With r²SCAN + T-matrix, we obtain for F on C's site in C in Fd-3m (charge +1) (remark: not checked against measurements) a lowest resonant phonon-scattering frequency, sharp or broad, from the scattering phase shifts of 9.0 THz.
Calculations on the reaction Rh(CH2CHCHCH2)(Cp)* → Rh(CH2CHCCH2)(Cp)* + H* on Rh(111) precovered with 1.9 (Cp) per nm² (simulation cell of 1.57 nm² in the surface plane) with optB88-vdW//rev-vdW-DF2 (remark: the same calculation in rev-vdW-DF2 missed its lab check on clean surfaces' barriers; DFT didn't follow the whole path) yield a transition-state level on the energy profile, with the gas-phase reactant as zero of -0.74 eV.
Calculations on the etch step (*N)(*O)2Si(NH2) + HCl(g) → (*N)(*O)SiCl(NH2) + *OH (HCl breaking the Si-O back bond) on amorphous Si2N2O with 1.7 NH2, 3.4 OH and 3.4 NH per nm² (at the Si that starts bonded to O at 1.63, O at 1.64, N at 1.71 and N at 1.72 Å, whose 1.63 Å bond breaks, 1.18 nm² cell) with r²SCAN+rVV10 (remark: this method missed its lab check on barriers; a higher saddle may lie on the way; a proton is already shared or passed in the adsorbed state; its edge-sharing tetrahedra may be unusually reactive; one patch of a glass that a learned potential made; one site of one small amorphous model; the saddle covers only a later part of the step; the surface is metastable, as it has a lower form) yield a reaction barrier measured from the adsorbed initial state of 1.25 eV.
Calculations on cation–anion co-doped tetragonal Hf0.5Zr0.5O2 (P42/nmc) with Gd on 12.5% of cation sites and F on 6.25% of anion sites (0 GPa, Hf14Zr14Gd4O60F4 quasirandom supercell, single configuration) with HSE06 on r²SCAN+rVV10 geometries (remark: the same calculation in r2SCAN+rVV10 missed its lab check) yield a ΔE vs. Pca2_1 of 31.8 meV per formula unit.
With ωB97M-V//ωB97X-D3(BJ), we obtain for the gas-phase dissociative ionization e⁻ + Ti(vinyl)(NMe2)3 → Ti(vinyl)(NMe2)2⁺ + NMe2 + 2 e⁻ (remark: not checked against measurements) a thermodynamic threshold energy at 0 K of 9.19 eV.
With PBEsol, we obtain for an isolated Nb adatom on single-layer WS2 (remark: the same calculation in r2SCAN+rVV10 missed its lab check on barriers; the adatom is metastable, as it's lower once it enters or rearranges the surface) an activation energy for adatom hopping along the easiest direction of 0.794 eV.
Calculations on an ordered monolayer of the phosphonic acid C12H27O3P (R-PO(OH)2 → RPO3H* + ½ H2, R = dodecyl) on bare CoSi2(111), ending in a Si-Co-Si trilayer (3.28 molecules per nm², 2 per cell) with rev-vdW-DF2 (remark: this kind of calculation missed its lab check) yield a height of the monolayer's topmost atom above that of the uncoated surface, excluding hydrogen atoms of 12.2 Å.
Calculations on the reaction TaHCp2(NH)* + H* → TaCp2(NH)* + H2* on N-terminated ε-TaN(10-11) with harmonic transition-state theory on RPBE//rev-vdW-DF2 (remark: the barrier may be far too high, as the path may not begin at the reactant's lowest pose; the path's real top is probably higher; probably too high; only an estimate, as no saddle converged; a reactant or product has no intact minimum) yield a log10 of the forward rate constant in site⁻¹ s⁻¹ at 200 °C and unit coverages of 1.2, a log10 of the forward rate constant in site⁻¹ s⁻¹ at 300 °C and unit coverages of 3.9 and a log10 of the forward rate constant in site⁻¹ s⁻¹ at 400 °C and unit coverages of 5.8.
Calculations on Rh(CH2CHCH2)(CO) adsorbed on Si-terminated MnP-type RhSi(011) (axes b < a < c) precovered with 15.2 Si per nm² (1.58 nm² cell) with r²SCAN+rVV10//rev-vdW-DF2 (remark: the same calculation in rev-vdW-DF2 missed its lab check on clean surfaces; the clean surface was searched harder than the layer) yield a ΔΔE_ads vs. clean surface (positive = weaker binding) of 0.36 eV.
Calculations on an In vacancy near the interface of Al2O3 on In0.5Ga0.5As(110) (7.0 Å into the In0.5Ga0.5As from interface 2, the lower (110) face of In0.5Ga0.5As against Al2O3, at a site bonded to 4 As) with HSE06 (remark: one site in one model; one charge is only metastable; this method missed its lab check; includes rebonding) yield a vertical transition level relative to the valence band maximum of In0.5Ga0.5As, q = -2 → -3 of 0.92 eV, a Franck-Condon shift in the final state of the -2 → -3 charge transition of 0.38 eV, a vertical transition level relative to the valence band maximum of In0.5Ga0.5As, q = -3 → -2 of 0.37 eV, a Franck-Condon shift in the final state of the -3 → -2 charge transition of 0.17 eV and a mass-weighted displacement ΔQ between charge states -2 and -3 of 7.2 amu^½ Å.
With LAK on r²SCAN geometries, we obtain for an O atom (of a hydroxyl; neighbours In at 2.19 Å (which has 5 O), In at 2.22 Å (6 O), In at 2.44 Å (6 O); H at 0.984 Å; 0.98 Å from the defect) at interstitial H (charge -1; as a hydroxyl; nearest metals In at 2.5 Å, In at 2.6 Å, In at 2.6 Å, In at 2.8 Å and In at 2.9 Å) in amorphous In-Zn oxide (In:Zn = 5:1) (remark: such values missed their lab check; a learned potential made the glass; it may ionize in a larger cell; metals trap two of the electrons, and in HSE06 such forms are almost never as stable as charge +1) a ¹⁷O QCC (C_Q) of -4.69 MHz and an electric field gradient asymmetry parameter of 0.39.
Calculations on a Cl atom (bonded to Zr, and to 2 Co of the surface; one of 2 alike) of intact adsorbed ZrCl4 on adsorbate-free Co (0001) facet (surface coverage 1.19 nm⁻²) with RPBE ΔSCF on r²SCAN+rVV10 geometries (remark: not checked against measurements) yield a BE(Cl 2p3/2) + Φ(adsorbate-free surface) − BE(Cl 2p3/2, Cl bonded to Zr in ZrCl4 gas) of -2.18 eV.